Task: estimate the result of a mean-field microkinetic model on r2SCAN+rVV10//rev-vdW-DF2 (worse than guessing on published processes) for thermal atomic layer deposition of Mo on Mo(110) from MoO2Br2 and CH3CH(CH3)OH, with MoO2Br2 dosed first (doses: 10 Pa for 2 s then 100 Pa for 10 s, with 5 s purges) (remark: this model missed its lab check; saturation is unsure, as dense layers rebuild the surface; no growth of Mo, with solid MoO2 favoured; that may be false, as this functional puts deposition too far uphill).
Answer: net number of Mo atoms deposited per unit area per cycle at 300 °C 0.00 atoms/nm²

Q: What does a mean-field microkinetic model on rev-vdW-DF2 (worse than guessing on published processes) give for thermal ALD of MoSi2 on Mo/Si-terminated tetragonal MoSi2(110) from MoO2Cl2, then Si3H8 (doses: 10 Pa for 2 s then 100 Pa for 10 s, with 5 s purges) (remark: this model missed its lab check; some by-products' volatility is assumed; no growth of MoSi2, with solid SiO2 favoured; that may be false, as this functional puts deposition too far uphill)?
A: The net number of Mo atoms deposited per unit area per cycle at 100 °C is 0.00 atoms/nm², the net number of Si atoms deposited per unit area per cycle at 100 °C is 0.00 atoms/nm², the net number of Mo atoms deposited per unit area per cycle at 300 °C is 0.00 atoms/nm², the net number of Si atoms deposited per unit area per cycle at 300 °C is 0.00 atoms/nm², the net number of Mo atoms deposited per unit area per cycle at 400 °C is 0.00 atoms/nm² and the net number of Si atoms deposited per unit area per cycle at 400 °C is 0.00 atoms/nm².

Q: What does a mean-field microkinetic model on optB88-vdW//rev-vdW-DF2 (worse than guessing on published processes) give for a thermal ALD process for Mo2N with a MoO2Cl2 dose, then a (CH3)3CNH2 dose, on Mo/N-terminated β-Mo2N(001) (doses: 10 Pa for 2 s then 100 Pa for 10 s, with 5 s purges) (remark: this model missed its lab check; the model lacks some of a nitride's states, so a lack of growth may be false; no growth of Mo2N, with solid MoO2 favoured; that may be false, as this functional puts deposition too far uphill)?
A: The net number of Mo atoms deposited per unit area per cycle at 100 °C is 0.00 atoms/nm², the net number of N atoms deposited per unit area per cycle at 100 °C is 0.00 atoms/nm², the net number of Mo atoms deposited per unit area per cycle at 200 °C is 0.00 atoms/nm², the net number of N atoms deposited per unit area per cycle at 200 °C is 0.00 atoms/nm², the net number of Mo atoms deposited per unit area per cycle at 300 °C is 0.00 atoms/nm² and the net number of N atoms deposited per unit area per cycle at 300 °C is 0.00 atoms/nm².

Task: estimate the result of a mean-field microkinetic model on RPBE//rev-vdW-DF2 (worse than guessing on published processes) for thermal-mode ALD of Mo5Si3, step 1 MoCl4, step 2 Si3H8, on the Si-terminated Mo5Si3(110) growth surface (doses: 10 Pa for 2 s then 100 Pa for 10 s, with 5 s purges) (remark: this model missed its lab check; some by-products' volatility is assumed; self-limited growth, off the film's composition).
Answer: net number of Mo atoms deposited per unit area per cycle at 300 °C 1.3 atoms/nm² and net number of Si atoms deposited per unit area per cycle at 300 °C 2.7 atoms/nm²